Simulation summary

According to DFT-PBEsol, Li substituting for Ta in Ta2VO6 (P42/mnm) (1 in 8) (remark: not the ground state) has a calculated widest gap in the density of states around EF of 1.673 eV and a calculated energy gap between occupied and unoccupied states of 0.000 eV.